Simulation summary

formula  space group  case  method  surface energy [J/m2]
As2 Ga3 In2 N3  Cm, monoclinic  (010) surface, 5.4 Å thin film  PET-OMAD-S (machine-learned potential)  0.78